Simulation summary

According to DFT (r2SCAN), Sc₃FePd₂ [P4/mmm] has a states at the Fermi level per eV per atom of its element (Sc 3d) of 0.58, a states at the Fermi level per eV per atom of its element (Fe 3d) of 1.58 and a states at the Fermi level per eV per atom of its element (Pd 4d) of 0.14.

At the DFT (r2SCAN) level, Sc₃Rh₂In₃ [P6̄2m] shows a states at the Fermi level per eV per atom of its element (Sc 3d) of 0.60, a states at the Fermi level per eV per atom of its element (Rh 4d) of 0.39, a states at the Fermi level per eV per atom of its element (In 5s) of 0.031 and a states at the Fermi level per eV per atom of its element (In 5p) of 0.47.

At the DFT (r2SCAN) level, Zr₁₀Ir₃Pt₃ [P6̄2m] shows a states at the Fermi level per eV per atom of its element (Zr 4d) of 1.02, a states at the Fermi level per eV per atom of its element (Ir 5d) of 0.29 and a states at the Fermi level per eV per atom of its element (Pt 5d) of 0.20.

According to DFT (r2SCAN), La2Rh3PdSb4 [P-4m2] has a states at the Fermi level per eV per atom of its element (La 5d) of 0.64, a states at the Fermi level per eV per atom of its element (La 4f) of 0.12, a states at the Fermi level per eV per atom of its element (Rh 4d) of 0.65, a states at the Fermi level per eV per atom of its element (Pd 4d) of 0.32, a states at the Fermi level per eV per atom of its element (Sb 5s) of 0.073 and a states at the Fermi level per eV per atom of its element (Sb 5p) of 0.34.

According to DFT (r2SCAN), CaNiCuP₂ [I4̄m2] has a states at the Fermi level per eV per atom of its element (Ca 3d) of 0.13, a states at the Fermi level per eV per atom of its element (Ni 3d) of 0.44, a states at the Fermi level per eV per atom of its element (Cu 3d) of 0.093 and a states at the Fermi level per eV per atom of its element (P 3p) of 0.23.

At the DFT (r2SCAN) level, MgIn₁₁ [P4/mmm] shows a states at the Fermi level per eV per atom of its element (In 5s) of 0.13 and a states at the Fermi level per eV per atom of its element (In 5p) of 0.29.

At the DFT (r2SCAN) level, Sc₈Zr₄In [C2/m] shows a states at the Fermi level per eV per atom of its element (Sc 3d) of 1.01, a states at the Fermi level per eV per atom of its element (Zr 4d) of 1.12, a states at the Fermi level per eV per atom of its element (In 5s) of 0.039 and a states at the Fermi level per eV per atom of its element (In 5p) of 0.33.

At the DFT (r2SCAN) level, Ca₃ZnIn₃ [C2/m] shows a states at the Fermi level per eV per atom of its element (Ca 3d) of 0.42, a states at the Fermi level per eV per atom of its element (Zn 3d) of 0.010, a states at the Fermi level per eV per atom of its element (In 5s) of 0.032 and a states at the Fermi level per eV per atom of its element (In 5p) of 0.69.

According to DFT (r2SCAN), Ba₅In₅Si [P6̄m2] has a states at the Fermi level per eV per atom of its element (Ba 5d) of 0.33, a states at the Fermi level per eV per atom of its element (In 5s) of 0.021, a states at the Fermi level per eV per atom of its element (In 5p) of 0.33 and a states at the Fermi level per eV per atom of its element (Si 3p) of 0.57.

According to DFT (r2SCAN), CaY₅Ag₄ [P4/mmm] has a states at the Fermi level per eV per atom of its element (Ca 3d) of 0.63, a states at the Fermi level per eV per atom of its element (Y 4d) of 0.90 and a states at the Fermi level per eV per atom of its element (Ag 4d) of 0.056.

At the DFT (r2SCAN) level, ordered MnCoGe₀.₅Si₀.₅ [Pmc2₁] shows a states at the Fermi level per eV per atom of its element (Mn 3d) of 0.11, a states at the Fermi level per eV per atom of its element (Co 3d) of 0.16, a states at the Fermi level per eV per atom of its element (Ge 4s) of 0.018, a states at the Fermi level per eV per atom of its element (Ge 4p) of 0.12 and a states at the Fermi level per eV per atom of its element (Si 3p) of 0.13.

According to DFT (r2SCAN), L12 ZrIr₃ [Pm3̄m] has a states at the Fermi level per eV per atom of its element (Zr 4d) of 0.30 and a states at the Fermi level per eV per atom of its element (Ir 5d) of 0.61.

According to DFT (r2SCAN), MgRhSb [F4̄3m] has a states at the Fermi level per eV per atom of its element (Rh 4d) of 0.70, a states at the Fermi level per eV per atom of its element (Sb 5s) of 0.049 and a states at the Fermi level per eV per atom of its element (Sb 5p) of 0.68.

At the DFT (r2SCAN) level, MgGe₂ [R3̄m] shows a states at the Fermi level per eV per atom of its element (Ge 4s) of 0.055 and a states at the Fermi level per eV per atom of its element (Ge 4p) of 0.19.

At the DFT (r2SCAN) level, Cr₃Mn₃Ni₁₆Si₇ [R3m] shows a states at the Fermi level per eV per atom of its element (Cr 3d) of 0.62, a states at the Fermi level per eV per atom of its element (Mn 3d) of 0.29, a states at the Fermi level per eV per atom of its element (Ni 3d) of 0.57 and a states at the Fermi level per eV per atom of its element (Si 3p) of 0.34.

At the DFT (r2SCAN) level, TiAgZn [P4/nmm] shows a states at the Fermi level per eV per atom of its element (Ti 3d) of 0.68, a states at the Fermi level per eV per atom of its element (Ag 4d) of 0.033 and a states at the Fermi level per eV per atom of its element (Zn 3d) of 0.008.

According to DFT (r2SCAN), La₆CoRu₂ [P2₁/c] has a states at the Fermi level per eV per atom of its element (La 5d) of 0.77, a states at the Fermi level per eV per atom of its element (La 4f) of 0.067, a states at the Fermi level per eV per atom of its element (Co 3d) of 0.36 and a states at the Fermi level per eV per atom of its element (Ru 4d) of 0.30.

According to DFT (r2SCAN), Sc₅RuIn₂ [Pbam] has a states at the Fermi level per eV per atom of its element (Sc 3d) of 0.71, a states at the Fermi level per eV per atom of its element (Ru 4d) of 0.25, a states at the Fermi level per eV per atom of its element (In 5s) of 0.016 and a states at the Fermi level per eV per atom of its element (In 5p) of 0.46.

At the DFT (r2SCAN) level, Gd5Ir2 [C2/c] shows a states at the Fermi level per eV per atom of its element (Gd 5d) of 0.74, a states at the Fermi level per eV per atom of its element (Gd 4f) of 0.024 and a states at the Fermi level per eV per atom of its element (Ir 5d) of 0.21.

At the DFT (r2SCAN) level, Ti₃Ta₂Ge₃ [P6₃/mcm] shows a states at the Fermi level per eV per atom of its element (Ti 3d) of 1.12, a states at the Fermi level per eV per atom of its element (Ta 5d) of 0.69, a states at the Fermi level per eV per atom of its element (Ge 4s) of 0.012 and a states at the Fermi level per eV per atom of its element (Ge 4p) of 0.062.

At the DFT (r2SCAN) level, MgZr2S4 [P2/m] shows a states at the Fermi level per eV per atom of its element (Zr 4d) of 0.94 and a states at the Fermi level per eV per atom of its element (S 3p) of 0.11.

According to DFT (r2SCAN), La₂RuCu₃Sn₄ [P4̄m2] has a states at the Fermi level per eV per atom of its element (La 5d) of 0.57, a states at the Fermi level per eV per atom of its element (La 4f) of 0.081, a states at the Fermi level per eV per atom of its element (Ru 4d) of 0.81, a states at the Fermi level per eV per atom of its element (Cu 3d) of 0.085, a states at the Fermi level per eV per atom of its element (Sn 5s) of 0.045 and a states at the Fermi level per eV per atom of its element (Sn 5p) of 0.26.

According to DFT (r2SCAN), MgZrGaAl [Pmmm] has a states at the Fermi level per eV per atom of its element (Zr 4d) of 0.63, a states at the Fermi level per eV per atom of its element (Ga 4s) of 0.017, a states at the Fermi level per eV per atom of its element (Ga 4p) of 0.13 and a states at the Fermi level per eV per atom of its element (Al 3p) of 0.13.

At the DFT (r2SCAN) level, ordered LaZn₂In₁.₅Al₀.₅ [P4̄m2] shows a states at the Fermi level per eV per atom of its element (La 5d) of 0.62, a states at the Fermi level per eV per atom of its element (La 4f) of 0.083, a states at the Fermi level per eV per atom of its element (Zn 3d) of 0.010, a states at the Fermi level per eV per atom of its element (In 5s) of 0.024, a states at the Fermi level per eV per atom of its element (In 5p) of 0.32 and a states at the Fermi level per eV per atom of its element (Al 3p) of 0.24.